## CuCl₄ (space group P2₁/c, no. 14)
r2SCAN+rVV10 results
heat of formation: -0.52 eV atom⁻¹

## EuSiP₂O₈ (space group P3̄, no. 147)
HSE results
heat of formation: -2.67 eV atom⁻¹

## Ti₂MnO₄ (space group I4₁/a, no. 88)
r2SCAN+U+rVV10 results
heat of formation: -2.86 eV atom⁻¹

## CsZn4SbP2 (space group P4/mmm)
r²SCAN results
heat of formation: -0.34 eV atom⁻¹

## rock-salt stannous sulfide (space group Fm3̄m, no. 225)
r2SCAN+rVV10 results
heat of formation: -0.43 eV atom⁻¹
experiment: SnS (Pnma): formation enthalpy -100 kJ/mol (298 K)

## AlMnLi₂Te₄ (space group I4̄, no. 82)
GGA-PBE results
heat of formation: -0.52 eV atom⁻¹

## Ti₂Sc₂B₅C (space group Cmcm, no. 63)
r²SCAN results
heat of formation: -0.91 eV atom⁻¹

## CsCuSe4 (space group P21)
r²SCAN results
heat of formation: -0.48 eV atom⁻¹

## RuCrO₄ (space group P2/c, no. 13)
r2SCAN+U results
heat of formation: -1.70 eV atom⁻¹

## Na2Ta2V2O11 (space group R-3m)
r2SCAN+U results
heat of formation: -2.68 eV atom⁻¹

## Mn₅Th (space group Amm2, no. 38)
r²SCAN results
heat of formation: -0.02 eV atom⁻¹

## manganese(III) orthophosphate (space group C2/c, no. 15)
r²SCAN results
heat of formation: -2.29 eV atom⁻¹

## Ag₂KPS₄ (space group I4̄2m, no. 121)
r2SCAN+rVV10 results
heat of formation: -0.59 eV atom⁻¹

## CaRb₂Cl₄ (space group I4/mmm, no. 139)
r2SCAN+rVV10 results
heat of formation: -2.52 eV atom⁻¹

## Mg2O(SO4) (space group I41/amd), no spin
r²SCAN results
heat of formation: -2.26 eV atom⁻¹

## cesium monoantimonide (space group P3₁21, no. 152)
HSEsol results
heat of formation: -0.48 eV atom⁻¹

## zinc silicon diphosphide (space group Pna2₁, no. 33)
HSEsol results
heat of formation: -0.38 eV atom⁻¹
experiment: ZnSiP2 (I-42d): formation enthalpy -123.9 kJ/mol

## TaHf₅Te₂S (space group Amm2, no. 38)
GGA-PBE results
heat of formation: -0.45 eV atom⁻¹

## NbTaAs (space group P3̄m1, no. 164)
GGA-PBE results
heat of formation: -0.17 eV atom⁻¹

## Ru₄Fe₅Ge₃ (space group I4/mmm, no. 139)
r²SCAN results
heat of formation: -0.17 eV atom⁻¹

## Mo₂Sc₃Rb₅S₁₀ (space group C2/m, no. 12)
r²SCAN results
heat of formation: -1.58 eV atom⁻¹

## CuBi₂O₂I₃ (space group P2₁/m, no. 11)
r2SCAN+rVV10 results
heat of formation: -0.85 eV atom⁻¹

## GaTi₄ (space group I4/m, no. 87)
r²SCAN results
heat of formation: -0.24 eV atom⁻¹

## PdMg₂La (space group Cmcm, no. 63)
GGA-PBE results
heat of formation: -0.54 eV atom⁻¹